Calculated properties

1. sandwich of non-crystalline HfO$_{2}$ between TiN(001) slabs (oxygen content raised by 5.2 atoms per nm²), Ti atom (bonded to 5 N at 2.00 to 2.13 Å and 1 F at 2.17 Å; bonded to the added F; 4.1 Å into the electrode from the electrode's outer plane) at interstitial F (2.3 Å into the electrode from the electrode's outer plane) in a stack: r²SCAN ΔSCF (remark: atoms' shifts narrowly missed their lab check; one small model of the interface; the stack has a lower, rebuilt form; includes a wider rearrangement of the stack; atoms move off their sites; a lower structure may be missing) Ti 2p chemical shift relative to the same atom in the absence of the defect -0.09 eV